Q: What does DFT (LDA) give for F1 H2 Mg1 Rb1 (P4/mmm, no. 123)?
A: The formation energy is -1.42 eV per atom.

Q: What does WC give for Au1 Cu1 La2 Sn2 Zn4 (Amm2, no. 38) (remark: doubtful: it includes the strain energy of another functional's geometry)?
A: The formation energy is -0.43 eV per atom.